Calculated properties

Within DFT-PBE, BiAsO4 [I41/a, tetragonal] (+1% biaxial strain in the (001) plane) is found to have an electron effective mass m* of 0.57 m_0.

Li6NbAsO8 [P2] (+1% uniaxial strain along [010]) was studied in DFT-PBEsol, where its electron effective mass m* equals 1.38 m_0.

Within DFT-PBEsol, Ga2S2Te [I41md, tetragonal] is found to have an electron effective mass m* of 0.38 m_0.

ordered W0.75Mo0.25Se2 [Imm2, orthorhombic] (-0.5% biaxial strain in the (001) plane) was studied in PBE+D3(BJ) (remark: doubtful), where its electron effective mass m* equals 0.47 m_0.

ScGa2AlO6 [P-6m2, hexagonal] was studied in DFT-PBE, where its electron effective mass m* equals 0.28 m_0.

Mg3Hf2O7 [Cmc21, orthorhombic] was studied in DFT-PBEsol, where its electron effective mass m* equals 0.41 m_0.

Within vdW-DF-cx, GeBi4Te7 [P-3m1] is found to have an electron effective mass m* of 0.11 m_0. As measured, it has an electron mass of 0.27 m_e (conductivity mass, strongly degenerate n-type, reflectivity).

Within TPSS, CuScSiO4 [I212121, orthorhombic] (at 3 GPa) is found to have an electron effective mass m* of 0.58 m_0.

Within revTPSS, NaLi7O4 [Cm] (+1% biaxial strain in the (010) plane) is found to have an electron effective mass m* of 0.61 m_0.

ordered PbS0.25Se0.25Te0.5 [C2/m, monoclinic] (+1.5% uniaxial strain along [100], other dimensions held) was studied in DFT (LDA) (remark: doubtful: the gap is so narrow that the bands may be inverted), where its electron effective mass m* equals 0.12 m_0.

Within DFT-PBEsol, ordered Cd0.25Mg0.75S0.625Se0.375 [P3m1, trigonal] (+3% biaxial strain in the (0001) plane, other dimensions held) is found to have an electron effective mass m* of 0.20 m_0.

Within GLLB-SC, a free-standing 2D crystal of Pb3GeSSe2Te (+0.75% uniaxial strain along a shortest lattice vector) is found to have an electron effective mass m* of 0.16 m_0.